DFT results

monoclinic ZnGaInO4 [P2/m, No. 10], iron incorporated on the gallium sublattice, Ga and Zn ordered in rows, charge 0, spin 5/2, about Cs symmetry, nucleus: In with 6 O at 2.15 to 2.21 Å, 3.62 Å from the atom with the most spin, mean of 2 alike
functional: PBEsol on HSE06 geometries
remark: the isotropic part lacks core polarization
¹¹⁵In isotropic hyperfine constant: 7.89 MHz
axial hyperfine parameter b for indium-115 (with A∥ = a + 2b): 0.86 MHz

*CH2C(CH2)O → *CH2C(CH)O + *H over Ir(111)
functional: rev-vdW-DF2
remark: not checked against measurements
ΔrE for separately adsorbed species: 0.57 eV